formula, space group, method, average nearest-neighbor distance at the 7-coordinate Lu site [Å]
monoclinic La3LuO6, "Cm, #8", PBE, 2.463
monoclinic LuTaO4 (lutetium orthotantalate), "P2_1, #4", PBE, 2.256